Computed values

compound	symmetry	system	method	remark	electron effective mass m* [m_0]	experiment
ZnCd2Te3	C2	-	GGA-PBEsol	-	0.06	-
GeSSe	Pccm	-	rVV10	-	0.50	-
Sn2CaTe3	P-3m1	-	OFR2	-	0.18	-
ordered W0.5Mo0.5STe	Pm	-	r²SCAN+D3(BJ)	doubtful	0.54	-
HfCs2Br2Cl3I	Fmm2	-	r²SCAN	doubtful	1.58	-
Pb4BaSe5	Immm	-	GGA-PBEsol	doubtful	0.27	-
Sr5Bi2O2	P4/mmm	-	r²SCAN	-	0.22	-
Al2CaBa2P4	C2/m	-	PBEsol+D3	-	0.30	-
Ca2CdI6	C2/m	-	r²SCAN+D3(BJ)-ATM	doubtful	0.42	-
TiO2	P6222	-	LDA	-	1.13	TiO2 (anatase, I41/amd): electron mass 1 m_e (approximate)
ordered Hf0.25Zr0.75S2	P2/m	2D sheet, 1 ML	rVV10	doubtful	0.51	-
NaLiZnTe2	P3m1	-	mBJ	-	0.20	-
Sc4Se3STe2	Cm	-	r²SCAN+rVV10	doubtful	0.49	-
Sc3Bi2LaO9	Cm	-	r²SCAN	-	1.00	-
ordered Cd0.5Hg0.25Zn0.25S	I-42m	-	WC	-	0.09	-
BaTiS4	C2/c	-	GGA-PBEsol	doubtful	2.37	-
Mg2SeI2	P-3m1	-	PBEsol+D3(BJ)	-	0.40	-
InSbTe2S	Cm	-	r²SCAN+D3(BJ)-ATM	doubtful: the gap is so narrow that the bands may be inverted	0.27	-
Te2Se	R3m	2D sheet, layer count 2	r²SCAN+D3(BJ)	-	0.11	-
PbLiCsSe2	C2/m	-	HSE03+SOC	-	0.52	-
K3AgF4	P63/mmc	-	r²SCAN	-	0.55	-
AlInGa4SeS5	Cm	-	LDA	-	0.19	-
VAgLi2S3Se	Cm	-	GGA-PBEsol	-	2.51	-
MoAl2O6	P42/mnm	-	GGA-PBEsol	-	0.93	-